DFT results

r²SCAN predicts that Hf₂Al (#140) has a total DOS at the Fermi energy calculated with SOC of 0.88 per eV per atom and a binding energy per atom relative to free atoms (SOC included) of 5.52 eV/atom.
r²SCAN predicts that FeRhIr2 (Pmm2) has a total DOS at the Fermi energy calculated with SOC of 0.93 per eV per atom and a binding energy per atom relative to free atoms (SOC included) of 5.74 eV/atom.
r²SCAN predicts that TlNp2F8 (C2/m) has a total DOS at the Fermi energy calculated with SOC of 0.81 per eV per atom.
r²SCAN gives CaYPdAu (#216) a total DOS at the Fermi energy calculated with SOC of 0.50 per eV per atom.
r²SCAN predicts that Sc4Ir7Ge6 (Im-3m) has a total DOS at the Fermi energy calculated with SOC of 0.42 per eV per atom.
r²SCAN gives HfTi₄In (#65) a total DOS at the Fermi energy calculated with SOC of 0.92 per eV per atom.
r²SCAN gives La5RuPb3 (P63/mcm) a total DOS at the Fermi energy calculated with SOC of 0.76 per eV per atom.
r²SCAN predicts that La₂Ag₄Al₃Sn (#115) has a total DOS at the Fermi energy calculated with SOC of 0.52 per eV per atom.
r²SCAN predicts that NiPtAl (#107) has a total DOS at the Fermi energy calculated with SOC of 0.42 per eV per atom and a binding energy per atom relative to free atoms (SOC included) of 5.07 eV/atom.
r²SCAN gives NiRhSn₂ (#58) a total DOS at the Fermi energy calculated with SOC of 0.44 per eV per atom.
r²SCAN gives WMn₂Pt₉ (#123) a total DOS at the Fermi energy calculated with SOC of 0.58 per eV per atom and a binding energy per atom relative to free atoms (SOC included) of 5.45 eV/atom.
r²SCAN predicts that SrPtGa2Si (Imm2) has a total DOS at the Fermi energy calculated with SOC of 0.32 per eV per atom.
r²SCAN gives Ta2Nb2Mo3 (R-3m) a total DOS at the Fermi energy calculated with SOC of 0.80 per eV per atom.
r²SCAN predicts that NbPt2Zn (P4/mmm) has a total DOS at the Fermi energy calculated with SOC of 0.33 per eV per atom and a binding energy per atom relative to free atoms (SOC included) of 5.22 eV/atom.
r2SCAN+rVV10 predicts that WOI₂Br₂ (#12) has a total DOS at the Fermi energy calculated with SOC of 0.09 per eV per atom.
r²SCAN gives HgCd₂AuO₄ (#12) a total DOS at the Fermi energy calculated with SOC of 0.30 per eV per atom.
r²SCAN predicts that HfTiMn2 (P4/mmm) has a total DOS at the Fermi energy calculated with SOC of 1.28 per eV per atom and a binding energy per atom relative to free atoms (SOC included) of 4.32 eV/atom.
r²SCAN predicts that Sc3IrPd2Al3 (P-62m) has a total DOS at the Fermi energy calculated with SOC of 0.61 per eV per atom.
r²SCAN gives Hf₆CO (#12) a total DOS at the Fermi energy calculated with SOC of 0.52 per eV per atom and a binding energy per atom relative to free atoms (SOC included) of 6.76 eV/atom.
r²SCAN predicts that ScRhPt₂ (#123) has a total DOS at the Fermi energy calculated with SOC of 0.76 per eV per atom and a binding energy per atom relative to free atoms (SOC included) of 5.86 eV/atom.
r²SCAN gives TaCu2 (P6/mmm) a total DOS at the Fermi energy calculated with SOC of 0.31 per eV per atom and a binding energy per atom relative to free atoms (SOC included) of 5.07 eV/atom.
r²SCAN gives Ta₃₂N₃ (#10) a total DOS at the Fermi energy calculated with SOC of 0.89 per eV per atom and a binding energy per atom relative to free atoms (SOC included) of 7.54 eV/atom.
r²SCAN gives Y7C2Sb3 (Cmmm) a total DOS at the Fermi energy calculated with SOC of 0.53 per eV per atom.
r²SCAN gives Y₂InSn₂ (#127) a total DOS at the Fermi energy calculated with SOC of 0.49 per eV per atom.